Computed values

r²SCAN predicts that Y8C3OS4 (R-3m) has a formation enthalpy of -1.85 eV/atom. r²SCAN gives tetragonal MnPt₈ (I4/mmm, No. 139) a formation enthalpy of -0.24 eV/atom. r²SCAN gives monoclinic Ce₅Nb₂O₁₂ (C2/m, No. 12) a formation enthalpy of -3.50 eV/atom. HSE06 gives rhombohedral GaAlAsP (R3m, No. 160) a formation enthalpy of -0.56 eV/atom. r²SCAN gives Ag3Al (P63/mmc) a formation enthalpy of -0.03 eV/atom. r²SCAN gives monoclinic Sr₃Ac₂Ge₄ (P2₁/c, No. 14) a formation enthalpy of -0.79 eV/atom. r2SCAN+rVV10 predicts that tetragonal MgBePb₂As₄ (I-4, No. 82) has a formation enthalpy of -0.15 eV/atom. r²SCAN gives trigonal BiTiRuO₆ (P312, No. 149) a formation enthalpy of -1.92 eV/atom. r²SCAN gives monoclinic Ti₄V₃ (P2₁/m, No. 11) a formation enthalpy of 0.00 eV/atom. PBEsol predicts that cubic Cu₂ZrIn (Fm-3m, No. 225) has a formation enthalpy of -0.27 eV/atom. r²SCAN gives ScRuB2 (Pnma) a formation enthalpy of -0.76 eV/atom. r²SCAN gives orthorhombic Rh₃Te₂ (Cmcm, No. 63) a formation enthalpy of -0.28 eV/atom.